First-principles data

tetragonal ytterbium oxide bromide in P4/nmm, No. 129, T = 600 K by r2SCAN+rVV10 -> median speed of heat-carrying phonons along the lowest-κ direction 0.83 km s⁻¹, median heat-carrier lifetime in the least thermally conductive direction 16 ps
BaGd2Te4 in Pnma, at 300 K by r2SCAN+rVV10 -> median group velocity of heat-carrying phonons along the direction of highest thermal conductivity 1.0 km s⁻¹, median relaxation time of heat-carrying phonons along the highest-κ direction 12 ps
monoclinic Bi2In4S9 in P21/m, No. 11, T = 300 K by r2SCAN+rVV10 -> median group velocity of heat-carrying phonons along the direction of highest thermal conductivity 1.1 km s⁻¹, median relaxation time of heat-carrying phonons along the highest-κ direction 3.3 ps
CdCl2-type nickel diiodide, T = 300 K by r2SCAN+U+rVV10 -> median group velocity of heat-carrying phonons along the direction of highest thermal conductivity 1.5 km s⁻¹, median relaxation time of heat-carrying phonons along the highest-κ direction 11 ps